Computed values

CuPrO2 (R-3m, rhombohedral) | r2SCAN | elastic constant C11 169 GPa | elastic constant C12 68.3 GPa | elastic constant C13 85.6 GPa | elastic constant C33 223 GPa | elastic constant C44 10.0 GPa | elastic constant C14 -2.1 GPa
AuAsO3 (C2/m) | r2SCAN | elastic constant C46 3.9 GPa